According to optB88-vdW, cadmium lead selenide (CdPb3Se4) in I-42m has a calculated band gap of 0.91 eV.

At the HSE06 level, gallium telluride (Ga2Te3) in I41md shows a calculated smallest direct gap of 1.793 eV.

At the r²SCAN level, zirconium arsenide (Zr3As4) in I-43d shows a density of states within about 0.4 eV of the Fermi level of 0.209 states/eV per atom.

At the PBEsol level, lanthanum scandium aluminum oxide (La2ScAlO6) in R-3 shows an onset of strong absorption (10 per μm) of 4.698 eV, a reflectance at 589 nm of 15.98 %, a refractive index at 589 nm of 2.332, an extinction coefficient at 589 nm of 0.000, a refractive index at 193 nm of 2.552 and an extinction coefficient at 193 nm of 1.023.